Simulation summary

PBEsol run on Al2CoTa in P4/mmm, (110) slab, d_slab = 6.0 Å (remark: doubtful) finished: near-EF spin polarization = -3.73 %
r2SCAN+rVV10 run on Sn6Cu5Co in R-3, Mn_{Cu} (site 1 of 3), on 1 of 20 sublattice sites (remark: doubtful) finished: near-EF spin polarization = -3.16 %, net magnetic moment of the simulation cell (spin only) = 4.13 μ_B
SOGGA11 run on Mn2Fe3Ni5 in P2/m, neutral Fe vacancy (next to 3 Fe, 1 Mn and 8 Ni), 30-atom cell (remark: doubtful) finished: near-EF spin polarization = -9.29 %, net magnetic moment of the simulation cell (spin only) = 25.66 μ_B, maximum spin magnetic moment on a single atom = 2.529 μ_B
vdW-DF run on Co2RhSc3 in P4/mmm, (101) slab, d_slab = 11.8 Å finished: near-EF spin polarization = 7.30 %, maximum spin magnetic moment on a single atom = 1.376 μ_B
BLYP run on orthorhombic CuSrO2, Ru_{Cu}, on 1 of 8 sublattice sites (remark: doubtful) finished: near-EF spin polarization = -10.98 %, net magnetic moment of the simulation cell (spin only) = 2.603 μ_B
r2SCAN run on MnPdCaGe2 in I-4m2, (100) slab, d_slab = 8.3 Å (remark: doubtful) finished: near-EF spin polarization = -10.13 %
PBEsol run on Ni12Pt2FeMn in P4/mmm, neutral Va_{Ni} (next to 2 Fe, 8 Ni and 2 Pt), cell size N_atoms = 32 (remark: doubtful: the average over energy may be far from the value at the Fermi level itself, and can even change the other way) finished: near-EF spin polarization = -37.28 %
r2SCAN+rVV10 run on Heusler Co2FeGe, Sb_{Ge}, on 1 of 8 sublattice sites (remark: doubtful) finished: near-EF spin polarization = -11.64 %
HSE06 run on Ni4Pt3Fe in Immm, (010) slab, d_slab = 9.4 Å (remark: doubtful) finished: near-EF spin polarization = -17.00 %
PBEsol run on Al2CoRh2CrTi2 in P-4m2, Ru_{Rh} (site 1 of 2), on 1 of 8 sublattice sites (remark: doubtful: the average over energy may be far from the value at the Fermi level itself, and can even change the other way) finished: near-EF spin polarization = -66.21 %
r2SCAN run on Ga8Ag3CuV2Zr2 in Fmm2 finished: near-EF spin polarization = 9.33 %, maximum spin magnetic moment on a single atom = 1.894 μ_B
rMS-RPBEl run on Rh4FeSi2 in R-3m, (10-11) slab, d_slab = 3.5 Å (remark: doubtful) finished: near-EF spin polarization = -16.82 %